BiGe2LaO6 (R-3m, #166)
functional: r2SCAN
volume: 18.6 Å³ per atom

Co8GaNiTi2 (P3m1, #156)
functional: MACE-MPA-0 (machine-learned potential)
elastic constant C44: 46.09 GPa
Poisson's ratio (Hill average): 0.354
longitudinal speed of sound in a polycrystal: 5.763 km/s
transverse speed of sound in a polycrystal: 2.740 km/s
elastic Debye temperature: 399.1 K

Nb4Ni9Ti2 (C2/m, #12)
functional: HSE06
remark: doubtful: it includes the strain energy of another functional's geometry
energy relative to the Cm order: 4.251 meV/atom

Co2FeZr2 (Immm, #71)
functional: EAM (force field)
shear modulus (Hill average): 61.54 GPa
Young's modulus (Hill average): 165.7 GPa
Poisson's ratio (Hill average): 0.346
longitudinal speed of sound in a polycrystal: 5.730 km/s
transverse speed of sound in a polycrystal: 2.781 km/s
elastic Debye temperature: 378.4 K